According to r2SCAN+rVV10, a freestanding 2H-phase WSe₂ monolayer with one Se atom replaced by Cl under 4% in-plane biaxial tension (remark: depends on the cell's size; not checked against measurements) has a ΔHf(q = 0) vs Cl₂ gas and solid Se of 0.86 eV.
According to r2SCAN+rVV10, a t-HfO₂ (110) slab in vacuum (P42/nmc, 6 cation layers) (orientation referred to a 3.6 Å × 3.6 Å × 5.2 Å cell, in-plane strain εxx = εyy = +1.5%, uncovered faces, symmetry kept fixed) (remark: not checked against measurements) has a parent-crystal energy at the film's strain, referenced to the bulk monoclinic P21/c phase at zero strain of 148.2 meV per cation.
According to r²SCAN, an In atom (bonded to 5 O; 3.87 Å from the defect) at an O vacancy (charge 0; the missing O was bonded to 4 Ga; nearest metals Ga at 1.3 Å, Ga at 1.6 Å, Ga at 2.3 Å, Ga at 2.3 Å and Ga at 3.4 Å) in a-In-Ga-O (cation ratio In:Ga = 1:5) (remark: such values missed their lab check, which had only other elements; a learned potential made the glass) has a ¹¹⁵In nuclear quadrupole coupling constant (C_Q) of 429 MHz and a ηQ of 0.77.
At the r2SCAN ΔSCF on r2SCAN+rVV10 geometries level, a C atom (in C2H5S; bonded to 3 H and C) of reacted EtSH (split into C2H5S (on In) and H (on O)) on bare (111) surface of cubic bixbyite In₂O₃ (0.56 nm⁻² coverage) (remark: not checked against measurements; other products may be lower) shows a shift in carbon 1s binding energy from that of C bonded to 3 H and C in ethyl mercaptan vapor of -0.80 eV, an initial-state part of the C 1s shift (relative to C bonded to 3 H and C in gaseous EtSH) of 0.39 eV and a final-state (screening) part of the C 1s shift (relative to C bonded to 3 H and C in gaseous EtSH) of -1.19 eV.
At the GGA-PBEsol level, Ca3Hf2O7 [Cmc21] (remark: not checked against measurements) shows a low-frequency dielectric constant (at 0 K) of 22.
At the PW6B95-D3(BJ)//ωB97X-D3(BJ) level, the product complex of the gas-phase protolysis Ir(C2H4)2Cp + CH3OH → Ir(C2H4)2(CH3O) + CpH (singlet spin state) (remark: not checked against measurements) shows an enthalpy change from the free reactants at 298 K of 93.2 kJ mol⁻¹.
At the r²SCAN level, cleavage through a sheet of Ti on Al sites in the (111) plane of Al [Fm-3m] (3.63 Ti per nm² or 1 per 4 primitive cells of the plane, neutral cell, cut between atomic planes 2.30 Å apart, with Ti on the relaxed surface after cleaving) shows a partial charge on titanium from Bader analysis of 0.90 e, a minimum Ti-Al distance of 2.727 Å and a vertical position of Ti with respect to the outermost host atom (positive outward) of -0.25 Å.
At the r²SCAN level, the C-H pair (C_Si–Hᵢ) in 4H-SiC (4H polytype, charge +1, Cs symmetry, local vibrational mode: the highest of 6, mainly a stretch of C-H) shows a harmonic vibrational wavenumber of 3008 cm-1, a harmonic wavenumber for a supercell of 96 lattice sites with single-k-point sampling of 2964 cm-1, a harmonic LVM frequency ω after D-for-H substitution at the defect of 2201 cm-1 and a harmonic frequency with ¹³C replacing one ¹²C atom 1.09 Å from the defect's H of 3000 cm-1.